First-principles data

Within r2SCAN+rVV10 with HSE06 band edges, substitutional B on the Pb site in rock-salt lead(II) selenide [Fm-3m] (growth conditions chosen to minimise the dopant's formation energy, chemical potentials of -0.15 eV (B) and -1.01 eV (Pb) referenced to the elements) (remark: not checked against measurements) is found to have an E_form at the VBM (q = +1) of 1.22 eV and a defect formation energy at mid-gap of 1.58 eV. Within r2SCAN with HSE06 band edges + a polaron self-interaction correction, substitutional Cd on the Zr site in zircon (ZrSiO4) (growth conditions chosen to minimise the dopant's formation energy, chemical potentials of -1.59 eV (Cd) and -9.21 eV (Zr) referenced to the elements) (remark: not checked against measurements) is found to have an E_form at the VBM (q = -1) of 5.79 eV. Interstitial C in alpha-GeTe [R3m] (in the growth that favours it most, with chemical potentials relative to the elements of 0 eV for C) was studied in r2SCAN+rVV10 with HSE06 band edges (remark: a lower state may be missing; the defect may not keep this charge in a larger cell; not checked against measurements), where its E_form at the VBM (q = -3) equals 4.82 eV and its E_form at the VBM (q = -4) equals 5.71 eV. Substitutional Se on the O site in cubic scandia (growth conditions chosen to minimise the dopant's formation energy, chemical potentials of 0 eV (Se) and -3.15 eV (O) referenced to the elements) was studied in r2SCAN with HSE06 band edges (remark: an unsure finite-size correction; not checked against measurements), where its E_form at the VBM (q = +6) equals -5.44 eV, its E_form at the VBM (q = +5) equals -4.60 eV and its E_form at the VBM (q = +4) equals -4.23 eV. Pt on Mo's site in 3R-MoS2 [R3m] (in the growth that favours it most, with chemical potentials relative to the elements of -1.33 eV for Pt and -2.97 eV for Mo) was studied in r2SCAN+rVV10 with HSE06 band edges (remark: the defect may not keep this charge in a larger cell; not checked against measurements), where its E_form at the VBM (q = +2) equals 3.49 eV. Within r2SCAN+rVV10 with HSE06 band edges + a hydrogenic model with r2SCAN's band mass, substitutional Ge on the Bi site in BiSbTe3 [P2/m] (atomically ordered alloy, growth limit most favourable to defect formation, germanium and bismuth chemical potentials of -0.26 and -0.67 eV, respectively, measured from the elements) (remark: an unsure finite-size correction; not checked against measurements) is found to have an E_form at the VBM (q = 0) of 0.38 eV.